Within rev-vdW-DF2, a sheet of InGaS3 (Cmc2_1) (1-layer-thick film) is found to have a cleavage energy of 0.27 J/m2. Within r2SCAN+D3(BJ), a sheet of VSiTe (P4/nmm) (layer count 2) is found to have a cleavage energy of 0.57 J/m2.